Task: estimate the DFT-LDA result for ScTl2BiSe4 (P2/m).
Answer: calculated energy gap between occupied and unoccupied states 0.192 eV

Q: What does GGA-PBEsol give for LaAg₂Al₂ (I4/mmm) (remark: without LO-TO splitting)?
A: The maximum zone-center phonon frequency (no LO-TO splitting) is 344 cm⁻¹.

Experimentally, bulk TiO2 (anatase, I41/amd) has a smallest direct gap of 3.5 eV.
Task: estimate the HISS result for a (110) slab of TiO₂-II (10.5 Å film).
Answer: calculated direct band gap 5.080 eV

Task: estimate the GGA-PBEsol result for a (100) slab of CaPdPtGe₂ (P4/nmm) (8.6 Å film).
Answer: density of states within about 0.2 eV of the Fermi energy 0.592 states/eV per atom

Q: What does HSEsol give for a (010) slab of CoNiB (Fdd2) (9.2 Å film)?
A: The workfunction is 5.2 eV.

Task: estimate the mBEEF result for ordered Ga₀.₇₅Al₀.₂₅As₀.₇₅Sb₀.₂₅ (R3m) (remark: doubtful: the gap is so narrow that the bands may be inverted).
Answer: electron effective mass 0.05 mₑ

Q: What does HSE give for a (100) slab of Ni₂CuAl (I4/mmm) (3.7 Å film) (remark: doubtful: it includes the strain energy of another functional's geometry)?
A: The surface energy is 2.0 J m⁻².

Task: estimate the GGA-PBEsol result for FeMo5Co (Amm2).
Answer: cell volume per atom 14 A^3/atom

Task: estimate the BEEF-vdW result for a (100) surface slab of Ti₅Sn (about 8 Å thick).
Answer: workfunction 4.1 eV

Task: estimate the HSE result for Se-site Cl (site 1 of 3) in ordered Cd₀.₂Hg₀.₈Se₀.₆Te₀.₄ (C2) (1 in 9) (remark: doubtful: it includes the strain energy of another functional's geometry).
Answer: ΔE_sub 0.1 eV

Q: What does GGA-PBEsol give for the (110) surface of NiFe2Se4 (C2/m) (9.9 Å film)?
A: The magnetization M is 0.3 μB/atom.

Task: estimate the GGA-PBEsol result for a (110) film of TiRuRhZn (about 8 Å thick, with Ni for the outermost Rh).
Answer: workfunction 4.5 eV